formula, space group, system, functional, remark, result
"O-terminated TiN(111) (1 ML of O on the sites of the next N layer, with H on one third of the O atoms)", -, "N atom (in C6H16N, which has no bond to the surface; bonded to H and 3 C; donating an H bond to O) of reacted NEt3 (turned into C6H16N (with H from the slab, with no bond to the surface)), surface concentration Γ = 1.08 nm⁻²", RPBE ΔSCF on r²SCAN+rVV10 geometries, "not checked against measurements; an idealized termination; other products may be lower; the hole is probably overscreened in this small cell; a charge-transfer final state, so the main line may lie higher", "core-level N 1s binding-energy shift (relative to N bonded to 3 C in gaseous NEt3, after adding the adsorbate-free surface's work function) 1.85 eV"
amorphous InGaZnO4, -, "O atom (bonded to 2 Ga and 2 Zn; 3.50 Å from the defect) at an O vacancy (charge +2; the missing O was bonded to 1 In, 2 Ga and 1 Zn; nearest metals Ga at 2.2 Å, Ga at 2.2 Å, In at 2.3 Å, Zn at 2.7 Å and In at 3.3 Å)", LAK on r²SCAN geometries, such values missed their lab check; a learned potential made the glass, electric quadrupole coupling constant C_Q of the O-17 nucleus 3.44 MHz
selenium–niobium neutral-atom pair in isolation, -, "vs. Ecm, classical scattering on the repulsive part of V(r), lowest state found", scalar-relativistic PBE0, not checked against measurements, transport cross-section σtr at E = 100 eV 4.62 Å²; transport cross-section σtr at E = 300 eV 2.86 Å²; transport cross-section σtr at E = 1000 eV 1.51 Å²; transport cross-section σtr at E = 3000 eV 0.809 Å²
gas-phase dissociative ionization e⁻ + SnHEt → SnEt + H⁺ + 2 e⁻, -, -, B2GP-PLYP-D3(BJ)//ωB97X-D3(BJ), not checked against measurements, 0 K thermochemical threshold energy 16.09 eV
O adatom on free-standing monolayer 2H-WSe2, -, -, HSE, "the same atoms are lower as another defect; such sites, shapes and spins missed their lab check", overall spin moment when the charge is 0 0.0 μ_B; O–Se bond length to the nearest neighbor (q = 0) 1.64 Å; O atom height h relative to the outer atomic plane of the sheet at charge 0 1.50 Å; Bader charge of the O atom in charge state 0 -1.00 e; overall spin moment when the charge is -1 1 μ_B; O–Se bond length to the nearest neighbor (q = -1) 1.65 Å
the gas-phase dissociation PCl2(OiPr)⁺ → PCl2⁺ + OiPr, -, -, ωB97M-V//ωB97X-D3(BJ), not checked against measurements, fragmentation energy at 0 K 3.24 eV
"Y,Ga-codoped polar orthorhombic (Pca2_1) Hf0.5Zr0.5O2 with Y on 3.12% and Ga on 3.12% of the cation sites and compensating vacancies on 1.56% of the O sites", -, "zero pressure, single Hf15Zr15YGaO63 SQS realization, uniform (no nucleation or domain walls) switching via Pbcm with through-plane O displacement past the cations", HSE06 on r²SCAN+rVV10 geometries, -, calculated band gap (at the transition state) 4.96 eV
the gas-phase reaction TeCl → Te + Cl, -, -, r²SCAN-D4//PBE0-D3(BJ), spin-orbit coupling is treated only roughly, ΔH_diss(298 K) of the bond 268.9 kJ/mol
neutral loss of NH2 on electron ionization of gaseous V(NH2)3 (products: V(NH2)2⁺ + NH2 + 2 e⁻), -, -, ωB97M-V//ωB97X-D3(BJ), not checked against measurements, 0 K thermochemical threshold energy 10.36 eV
gaseous SOF2, -, name: thionyl fluoride, ωB97X-D3(BJ), -, "harmonic vibrational wavenumber (mode 1 of 6, in increasing order) 376 cm-1; harmonic vibrational wavenumber (mode 2 of 6, in increasing order) 399 cm-1; harmonic vibrational wavenumber (mode 3 of 6, in increasing order) 539 cm-1; harmonic vibrational wavenumber (mode 4 of 6, in increasing order) 767 cm-1; harmonic vibrational wavenumber (mode 5 of 6, in increasing order) 835 cm-1; harmonic vibrational wavenumber (mode 6 of 6, in increasing order) 1381 cm-1"
tetragonal copper dialuminide, I4/mcm, Sn_Cu, r²SCAN, -, point-defect relaxation volume from a 192-site supercell calculation 21.0 Å^3; minimum interatomic distance between the defect atom and Cu 2.47 Å
fluorinated β-phase Ga2O3(010) with 11.6 F per square nanometre, -, "ligand transfer F* + AlCl(CH3)2 → CH3* + AlFCl(CH3), which hands CH3 to a top Ga atom (originally bonded to 3 F and 2 O), 1.37 nm² supercell", RPBE//r²SCAN+rVV10, "r2SCAN+rVV10 missed its lab check on barriers; a higher saddle may lie on the way; the saddle covers only a later part of the step; the saddle may be that of another motion; the surface is metastable, as it has a lower form", "barrier height measured from the initial state of the reaction path 0.03 eV; TS energy relative to separated reactants -0.67 eV; effective barrier including desorption, defined as the largest rise from any state to a later state 0.07 eV"
amorphous InGaZnO_x (In/Ga/Zn molar ratio 1/3/6), -, "In atom (bonded to 5 O; to 6 O without the defect; 3.67 Å from the defect) at an O vacancy holding two H (charge 0; as two H on metals; the missing O was bonded to 1 In, 1 Ga and 2 Zn; nearest metals Ga at 1.8 Å, Zn at 1.8 Å, Zn at 2.5 Å, In at 2.9 Å and Zn at 3.5 Å)", r²SCAN, "such values missed their lab check, which had only other elements; a learned potential made the glass; includes a lasting rearrangement of the glass", ¹¹⁵In nuclear quadrupole coupling constant (C_Q) 252 MHz; quadrupolar asymmetry parameter ηQ 0.46
the reaction Mo(CH3NCH2)(N(CH3)2)* → Mo(N(CH3)2)* + CH3NCH2* on Si-terminated tetragonal MoSi2(112), -, -, rev-vdW-DF2, this method puts whole depositions too far uphill, reaction energy with each species adsorbed separately 0.50 eV
"hydroxylated wurtzite ZnO(0001), with 5.6 bridging OH per nm², after replacing 3.7 OH per nm² by Cl", -, 1.08 nm² cell, r²SCAN+rVV10, from a provisional projection; the polar slab has an unscreened field, mean Cl-Zn ICOHP for added chlorine bonded to 2 Zn -1.37 eV; mean Cl-Zn bond order (ICOBI) for added Cl bonded to 2 Zn 0.22
Mg-doped tetragonal (P42/nmc) Hf0.5Zr0.5O2 with Mg on 3.12% of cation sites and compensating vacancies on 1.56% of O sites, -, "Zr16Hf15MgO63 SQS supercell, one configuration, matched to the polar phase's (111) plane at 0% biaxial strain, own lowest-energy orientation", LDA, the same calculation in r2SCAN+rVV10 missed its lab check, "average clamped static dielectric constant 45.6; out-of-plane static dielectric constant (constant strain, fourfold axis ~55° from the surface normal) 44.9; minimum principal value of the static relative permittivity tensor at fixed strain 20.2; intermediate principal value of the clamped static dielectric tensor 56.6; largest eigenvalue of the static dielectric tensor at fixed strain 60.2"